Calculated properties

Crystal  Functional  Remark  Result
amorphous aluminum zirconium oxide (Al0.79Zr0.21O1.605)  r²SCAN+rVV10  a learned potential made the glass; this method failed its lab check; its conductivities tend to be low  Allen–Feldman thermal conductivity κAF at T = 100 K 0.512 W m⁻¹ K⁻¹; Allen–Feldman thermal conductivity κAF at T = 150 K 0.801 W m⁻¹ K⁻¹; Allen–Feldman thermal conductivity κAF at T = 200 K 1.03 W m⁻¹ K⁻¹; Allen–Feldman thermal conductivity κAF at T = 250 K 1.19 W m⁻¹ K⁻¹; Allen–Feldman thermal conductivity κAF at T = 400 K 1.47 W m⁻¹ K⁻¹; Allen–Feldman thermal conductivity κAF at T = 500 K 1.56 W m⁻¹ K⁻¹
amorphous Si56B24Sr20 oxide  r²SCAN with HSE06's shift  a learned potential made the glass  calculated optical band gap (Tauc) 6.675 eV; refractive index at a wavelength of 633 nm 1.531
amorphous Ge26Sb17Se57  r²SCAN+rVV10  a learned potential made the glass  harmonic vibrational heat capacity per unit mass at 500 K 0.290 J/(g K); harmonic vibrational heat capacity per unit mass at 600 K 0.291 J/(g K)
amorphous silicon phosphorus magnesium potassium oxide (P/(Si+P+Mg+K) = 0.11, Mg/(Si+P+Mg+K) = 0.08, K/(Si+P+Mg+K) = 0.06)  r²SCAN+rVV10  a learned potential made the glass  density 2.29 g/cm^3